Calculated properties

hydroxylated α-cristobalite SiO2(101) (single silanols, 4.9 OH/nm²), band of the rock of CH3 bonded to C (the 2nd highest in wavenumber of 4 such; 4 modes per cell) at the reacting site after the step O-H* + Mo(NtBu)2(NMe2)2 → O-Mo(NtBu)2(NMe2)* + HNMe2, in-plane cell area of 1.6 nm² | r²SCAN+rVV10 (remark: such values missed their lab check in r2SCAN+rVV10; the product may have lower forms) | harmonic wavenumber of the band's lowest mode 1037 cm-1 | harmonic wavenumber of the band's highest mode 1042 cm-1
reaction Rh(cod)(Cp)* → Rh(cyclo[CCHCHCHCH])(cod)* + H* on Rh(111) precovered with 3.8 NH per nm², 1.57 nm² cell, cod: 1,5-cyclooctadiene | harmonic transition-state theory on RPBE//rev-vdW-DF2 (remark: any barrier to entering the layer is left out; may be too fast, as any rise to the separated fragments isn't counted) | log10 of the reaction probability per collision from the gas (300 °C, if the layer doesn't block it) -13.3